* dissociation of SiCl4* into SiCl3* and Cl* on the Si-terminated TiSi(210) surface (lattice parameters b < c < a): rev-vdW-DF2 (remark: this method missed its lab check) activation barrier from the adsorbed reactant 0.35 eV, energy of the transition state relative to the gas-phase reactant -0.22 eV
* isolated molybdenum atom on a free-standing hexagonal BN monolayer with a divacancy, at the top of the penetration barrier: r2SCAN+rVV10 deformation energy of the sheet 1.38 eV